Calculated properties

Q: What does r2SCAN give for substitutional Ni on a Ti site at the C54 TiSi2(001)/Si-terminated 3C-SiC(111) coincidence interface (substituting for Ti 1.2 Å from the interface plane, 1 solute per 0.59 nm², 3:7 surface-cell match, 10.7° rotation, SiC strained 1.6% and 1%, a < b < c setting) (remark: not checked against measurements; an idealized interface, with no sites tried inside the SiC)?
A: The energy change on moving the solute from a substitutional site in bulk TiSi2 to the segregation site is -1.70 eV.